Simulation summary

When a shorted capacitor of polar (Pca21) ZrO2 (001) between Co-ended CoSi2(001) electrodes (8 cation planes thick, fluorite-type CoSi2 strained to fit the film, abrupt single-domain model, polarization counted from cubic fluorite, polarized from bottom to top, with one O moved from the film's outermost layer into the electrode at the top interface, one per 53 Å², neutral cell, planes counted from the interface that the polarization points away from) is calculated with r²SCAN+rVV10 (remark: not checked against measurements), the layer-resolved defect-induced band shift vs. EF (cation layer 7) is -0.15 eV and the layer-resolved defect-induced band shift vs. EF (cation layer 8) is 0.01 eV.